Simulation summary

Si substituting for Al at the metastable form of the Σ5 (310)[001] symmetric tilt grain boundary in θ-CuAl2 (substituting for Al 1.3 Å from the boundary plane, one solute atom per 0.91 nm²) was studied in r2SCAN (remark: not checked against measurements), where its segregation energy from a substitutional site in bulk CuAl2 (negative if bound) equals -0.44 eV.